Simulation summary

| crystal | space group | case | theory | remark | result |
|---|---|---|---|---|---|
| ordered Ba0.75Sr0.25 | Fm-3m, No. 225 | - | AM05 | - | density of states within about 0.2 eV of the Fermi level 1.489 states/eV per atom; mean Fermi velocity 2.531 10⁵ m/s |
| WRh2 | Cmcm | - | mBEEF | - | density of states within about 0.2 eV of the Fermi level 0.600 states/eV per atom |
| HfZrTiSe6 | P312, No. 149 | under an applied pressure of 2 GPa | BEEF-vdW | - | density of states within about 0.2 eV of the Fermi level 0.132 states/eV per atom |
| PtAgIn6 | P-6m2 | - | DFT-HSE06 | - | density of states within about 0.2 eV of the Fermi level 0.385 states/eV per atom |
| CaHfAu2 | P4/mmm, No. 123 | - | DFT-r2SCAN | - | density of states within about 0.2 eV of the Fermi level 0.654 states/eV per atom; mean Fermi velocity 4.455 10⁵ m/s; Drude plasma energy (mean over directions) 4.770 eV; Drude plasma energy (in the basal plane) 5.463 eV; Drude plasma energy (along c) 2.929 eV; resistivity times mean free path, ρλ (mean over directions) 13.31 10⁻¹⁶ Ω m² |
| Ba2IrZnO6 | Fm-3m | at 12 GPa | DFT (LDA) | not the ground state | density of states within about 0.2 eV of the Fermi level 0.729 states/eV per atom; spin polarisation near the Fermi level 14.82 %; largest spin moment on one atom 0.496 μB |
| MgSc3Cu2 | P4/mmm | - | DFT-HSE06 | - | density of states within about 0.2 eV of the Fermi level 0.483 states/eV per atom |
| Ge3S3Se2Te | P3m1, No. 156 | - | vdW-DF3-opt2 | - | density of states within about 0.2 eV of the Fermi level 0.308 states/eV per atom |
| VRh3 | Pm-3m | -2.4% uniaxial strain along [001] | DFT-PBEsol | - | density of states within about 0.2 eV of the Fermi level 0.590 states/eV per atom; mean Fermi velocity 4.886 10⁵ m/s; energy relative to the unstrained cell 8.065 meV/atom; uniaxial stress, positive in tension -8.176 GPa |
| HfPdAgCd | F-43m, No. 216 | - | DFT-PBEsol | - | density of states within about 0.2 eV of the Fermi level 0.634 states/eV per atom; mean Fermi velocity 4.652 10⁵ m/s; shear modulus (Hill average) 35.35 GPa; Young's modulus (Hill average) 97.92 GPa; elastic constant C11 157.9 GPa; elastic constant C12 133.8 GPa |
| CaGa3Al4 | P4/mmm, No. 123 | in the SrGa3Al4 lattice | N12 | - | density of states within about 0.2 eV of the Fermi level 0.284 states/eV per atom |
| ScZrN2 | P4/mmm, No. 123 | uniaxial [110] strain of -1% | AM05 | - | density of states within about 0.2 eV of the Fermi level 0.221 states/eV per atom; mean Fermi velocity 8.757 10⁵ m/s |
| ScBiS | P4/nmm, No. 129 | - | DFT (LDA) | - | density of states within about 0.2 eV of the Fermi level 0.137 states/eV per atom |
| Hf2VN3 | Immm, No. 71 | - | BEEF-vdW | - | density of states within about 0.2 eV of the Fermi level 0.392 states/eV per atom; spin polarisation near the Fermi level 22.13 %; largest spin moment on one atom 1.719 μB |
| Hf2WAl3 | R-3m, No. 166 | - | DFT (LDA) | - | density of states within about 0.2 eV of the Fermi level 0.671 states/eV per atom |
| Cu2GeSe2Te | Imm2, No. 44 | - | MS2 | - | density of states within about 0.2 eV of the Fermi level 0.053 states/eV per atom |
| Nb5C2N3 | P-6m2, No. 187 | - | DFT-r2SCAN | - | density of states within about 0.2 eV of the Fermi level 0.424 states/eV per atom |
| ordered Mn2Ga0.5Al0.5 | Cmmm, No. 65 | - | DFT-r2SCAN | - | density of states within about 0.2 eV of the Fermi level 0.993 states/eV per atom |
| ScAg2Ga | P4/mmm, No. 123 | - | rev-vdW-DF2 | - | density of states within about 0.2 eV of the Fermi level 0.481 states/eV per atom; mean Fermi velocity 4.952 10⁵ m/s |
| TaNb3AsBi3 | Pmm2, No. 25 | - | optB86b-vdW | - | density of states within about 0.2 eV of the Fermi level 0.294 states/eV per atom |
| HfSn2Se6 | C2/m | - | rev-vdW-DF2 | - | density of states within about 0.2 eV of the Fermi level 0.172 states/eV per atom |
| InMnVCl6 | P312, No. 149 | - | DFT-PBEsol | - | density of states within about 0.2 eV of the Fermi level 0.668 states/eV per atom; spin polarisation near the Fermi level 100 %; shear modulus (Hill average) 9.21 GPa; Young's modulus (Hill average) 23.75 GPa; elastic constant C11 46.11 GPa; elastic constant C12 19.93 GPa |
| Lu2Rh3Ge | R-3m, No. 166 | - | optB88-vdW | - | density of states within about 0.2 eV of the Fermi level 0.570 states/eV per atom |
| Hf3Te2 | I4/mmm | - | DFT (LDA) | - | density of states within about 0.2 eV of the Fermi level 0.531 states/eV per atom |